Simulation summary

Compound  Space group  System  Functional  Remark  Result
zincblende GaP  No. 216  vacancy–H defect pair (v_Ga–H_i), charge -1, spin 1/2, about Cs symmetry, nucleus: P with 4 Ga at 2.36 to 2.38 Å, 3.8 Å from the atom with the most spin  HSE06 hybrid DFT  -  spin density integrated over the atom's Voronoi cell 0.039 electrons; atomic s spin population ρ_s (PAW sphere) 0.002 electrons; N_p↑ − N_p↓ in the atom's PAW sphere 0.024 electrons
hydroxylated bixbyite In2O3(111), with 3.4 bridging OH per nm²  -  Si atom (in C4H13N2Si; bonded to H and 2 N, and to O of the surface) of the adsorbed product of the step O-H* + SiH(NMe2)3 → O-SiH(NMe2)2* + HNMe2, coverage 0.56 per nm²  HSE06 ΔSCF on r2SCAN+rVV10 geometries  not checked against measurements; the product may have lower forms  core-level Si 2p3/2 binding-energy shift relative to Si bonded to H and 3 N in gaseous SiH(NMe2)3 -0.47 eV
scission of SiH3N(CH3)2* into N(CH3)2* and SiH3* on Si-terminated TiSi2 (111) in the C54 structure, precovered with 4.4 CH3CH(CH3)O per nm²  -  surface cell area 1.36 nm²  RPBE//rev-vdW-DF2  the layer has a lower arrangement that the search missed; the surface itself rearranges; counts from the reactant's rearranged layer; the top may be too high, as its layer is in a higher form than the reactant's; the search may have missed a lower arrangement of the layer; it binds differently on the clean surface; the clean surface's value is doubtful  transition-state destabilization relative to the clean surface, both energies referenced to the gas (positive = less stable) 3.96 eV
amorphous In-Ga-Zn oxide (In:Ga:Zn = 1:3:2)  -  O atom (bonded to 2 Ga and 1 Zn; 3.36 Å from the defect) at an O vacancy (charge 0; the missing O was bonded to 1 In, 2 Ga and 1 Zn; nearest metals In at 1.6 Å, Ga at 2.0 Å, Zn at 2.1 Å, Ga at 2.2 Å and Zn at 3.6 Å)  r2SCAN meta-GGA  such values missed their lab check; a learned potential made the glass  oxygen-17 quadrupolar coupling C_Q 3.66 MHz; quadrupolar asymmetry parameter η_Q 0.36
reaction SiH3N(CH3)2* → N(CH3)2* + SiH3* on Ni-terminated δ-Ni2Si(100) (axes b < a < c) precovered with 2.9 CH2CHCH2 per nm²  -  surface cell area 1.05 nm²  r2SCAN+rVV10//rev-vdW-DF2  the same calculation in rev-vdW-DF2 missed its lab check on clean surfaces' barriers; the barrier may be too high, as the path starts above the reactants' lowest state; the layer rearranges into a higher form than its reference, and a lower one may exist  transition-state level on the energy profile, with the gas-phase reactant as zero -0.67 eV; transition-state destabilization relative to the clean surface, both energies referenced to the gas (positive = less stable) 0.95 eV
MgO  Fm-3m  N on O's site next to Na on Mg's site, charge 0, spin 1, about C2v symmetry, nucleus: Mg with 5 O at 2.02 to 2.12 Å and 1 N at 2.22 Å, 2.22 Å from the atom with the most spin, mean of 4 alike  HSE06 hybrid DFT  the isotropic part lacks core polarization  smallest-magnitude principal value of the ²⁵Mg hyperfine tensor 0.76 MHz; intermediate-magnitude principal value of the ²⁵Mg hyperfine tensor 2.26 MHz; ²⁵Mg HFC principal component A_ii (largest in magnitude) 2.26 MHz
wurtzite AlN  -  Mg–Mg defect pair (Mg_Al–Mg_Al), charge 0, spin 1, about Cs symmetry, nucleus: Al with 4 N at 1.87 to 1.91 Å, 2.93 Å from the atom with the most spin  DD-PBE0 on HSE06 geometries  the isotropic part lacks core polarization  ²⁷Al Fermi contact coupling A_iso -10.9 MHz; ²⁷Al anisotropic hyperfine constant b (A∥ = a + 2b) 0.54 MHz
amorphous oxide of In and Zn in the atomic ratio 1:5  -  Zn atom (bonded to 4 O; 2.35 Å from the defect) (the lower in coupling of 2 such) at interstitial H (charge -1; as a hydroxyl; nearest metals Zn at 2.3 Å, Zn at 2.3 Å, Zn at 2.6 Å, In at 2.6 Å and In at 2.6 Å)  LAK on r2SCAN geometries  such values missed their lab check; a learned potential made the glass; metals trap two of the electrons, and in HSE06 such forms are almost never as stable as charge +1  electric quadrupole interaction constant C_Q(⁶⁷Zn) -30.2 MHz
amorphous In-Ga-Zn-O (In:Ga:Zn = 3:1:2)  -  In atom (bonded to 6 O; 3.92 Å from the defect) at an O vacancy holding one H (charge +1; as H on metal; the missing O was bonded to 1 In and 2 Zn; nearest metals Zn at 1.9 Å, Zn at 2.0 Å, In at 2.1 Å, In at 3.3 Å and Ga at 3.4 Å)  r2SCAN meta-GGA  not checked against measurements; a learned potential made the glass; without the cell's charged background, about 0.2 eV higher per unit of positive charge; with the core hole its sign may differ  ΔE_B(In 1s, initial state) with respect to the pristine-film In average -0.26 eV; initial-state chemical shift of the In 1s XPS binding energy from the same atom's defect-free value 0.03 eV
hexagonal La2O3  P-3m1  Al on La's site next to a vacancy of O, charge +2, at a 6-fold site of O, 4-fold site of O and a 4-fold site of O, C1 symmetry, local vibrational mode: the 3rd highest of 4, mainly a stretch of O-Al  r2SCAN meta-GGA  its lab check passed, but had no case like this  harmonic wavenumber 635 1/cm; ¹⁸O-labelled mode wavenumber in the harmonic approximation (label replacing one ¹⁶O at 1.81 Å from the Al of the defect) 620 1/cm
Si_Mg-doped MgZnO2 (Pmc21) at 6.25% site fraction, 1.3×10²¹ Si/cm³  -  ordered alloy, periodic dopants in charge state q = 0, undoped lattice parameters from r2SCAN, w/o SOC  r2SCAN meta-GGA  not checked against measurements  Fermi energy measured from the bottom of the conduction band in the dopant-free host with as many added electrons and a uniform neutralizing background 1.576 eV
4H-SiC  P63mc  Au on Si's site, 4H polytype, charge -3, on the Si site with 4 C at 1.89 to 1.90 Å, atom: C with 3 Si at 1.80 Å and 1 Au at 2.18 Å, 2.2 Å from the defect  r2SCAN ΔSCF  such values missed their lab check  C 1s core-level shift relative to the same site in the perfect crystal -2.21 eV; C 1s core-level shift with respect to the site-averaged pristine bulk value -2.23 eV; initial-state C 1s binding-energy shift with respect to the corresponding site in the pristine crystal -2.00 eV; screening contribution to the C 1s binding-energy shift with respect to the corresponding site in the pristine crystal -0.21 eV
the reaction Al(C2H5)2I* → Al(C2H5)2* + I* on Al/Cu-terminated θ-CuAl2(101)  -  -  optB88-vdW//rev-vdW-DF2  this method puts whole depositions too far uphill; a bond is so stretched that an adsorbate may be little more than its pieces  energy of reaction with all species adsorbed separately 0.10 eV
β-Si3N4(0001) with 6.0 Si-H and 6.0 NH per nm²  -  etch step (*N)2(*NH)SiH + HF(g) + HF(g) → (*N)2(*NH)SiF + HF(g) + H2(g) (HF replacing H, with a second HF as the proton's relay), 1.50 nm² cell  rev-vdW-DF2//r2SCAN+rVV10  r2SCAN+rVV10 missed its lab check on barriers  activation barrier relative to the adsorbed reactants 1.58 eV; transition-state energy minus the sum of the isolated reactant energies 0.59 eV; backward activation energy E_a,b (adsorbed products as reference) 2.50 eV
HfO2:Al (12.5 cat%) in the monoclinic P21/c phase with compensating V_O on 3.12% of sites  -  -2% biaxial strain relative to the polar phase's (111) plane, lowest-energy orientation for this phase, one Hf28Al4O62 SQS cell  r2SCAN+rVV10  -  mean interatomic distance from O to its bonded neighbors 2.066 Å
Co substituting for Si at the Σ9 (221)[1-10] symmetric tilt grain boundary of fluorite CoSi2  -  segregant areal density 2.36 nm^-2  r2SCAN + Landauer transport  this method missed its lab check on pure metals' clean boundaries; a lower, rearranged form isn't counted; what a magnetic solute adds depends strongly on the functional; the functionals differ on the solute's moment; may not be converged  excess specific resistance relative to the clean boundary 1.12 fΩ m²; Sharvin-corrected specific resistance 3.10 fΩ m²; electron reflection coefficient R (mean) 71.6 %; Landauer G/A 0.2310 ×10¹⁵ S/m²